First-principles data

YTlLiBr5 (space group C2/c) by r²SCAN+rVV10 → formation energy from the elements -1.72 eV per atom